Calculated properties

Calculations on Cs<sub>i</sub>[0] in Cs<sub>3</sub>MnI<sub>5</sub> (space group I4/mcm, no. 140) (36-atom supercell) with PBEsol yield a net magnetic moment of the simulation cell (spin only) of 19 μ_B and a largest atomic spin magnetic moment of 4.198 μ_B.

With PBEsol, we obtain for Co<sub>Ag</sub> in AgNCO (space group R-3, no. 148) (16.7% Co doping) a net magnetic moment of the simulation cell (spin only) of 2 μ_B and a largest atomic spin magnetic moment of 1.681 μ_B.